Formula; Symmetry; Functional; Remark; Result
Na₅H₅O₄; C2; r²SCAN; without LO-TO splitting; highest optical phonon frequency at Γ 3692 cm⁻¹
BaGe₂Se₅; Fd3̄m; r2SCAN+rVV10; -; net magnetic moment μ 0.00 μB per atom
Hf2N2IBr; Pmm2; HSE06+D3; -; net magnetic moment μ 0.00 μB per atom
lithium metathiogermanate; Cmc2₁; r²SCAN; without LO-TO splitting; highest optical phonon frequency at Γ 438 cm⁻¹